First-principles data

- hexagonal Y3Ni2MnAl3 (P-62m, hexagonal), spins 120° spiral: WC largest local spin magnetic moment μ_spin 2.638 μB